r²SCAN+rVV10 run on fluorine-passivated α-Al2O3(0001) with 15.3 fluorine atoms per nm², top Al atom (originally bonded to 3 O and 3 F) carrying 2 OiPr (the surface has 2 F fewer), 1.37 nm² supercell (remark: a state may be metastable) finished: Bader charge of the Al atom = 2.60 e, total Bader charge of the ligands = -1.64 e, outward displacement of the Al atom = 0.15 Å, length of the Al atom's shortest bond to the surface = 1.78 Å, number of the Al atom's remaining bonds to the surface = 4